Calculated properties

crystal, space group, case, theory, remark, result
alpha-aluminum oxide, "R-3c, No. 167", "Si–N defect pair (Si(Al)–N(O)), charge -2, atom: Al with 5 O at 1.77 to 2.13 Å and 1 N at 1.91 Å, 1.9 Å from the defect", r2SCAN, -, ground-state q_Bader(Al) 2.50 e; defect-induced change in the Bader charge on aluminum -0.01 e
clean AlN(10-10) slab, -, "surface Al atom (bonded to H and 3 N; 0.1 Å below the adsorbate-free surface's top heavy atom) beside intact adsorbed SiH2I2, adsorbate coverage of 1.08 per nm²", r2SCAN on r2SCAN+rVV10 geometries, "at best metastable, as a reacted form is lower", "ground-state partial charge on Al from Bader analysis 2.38 e; Bader atomic charge q(Al) in the core-hole final state, hole charge counted 2.58 e"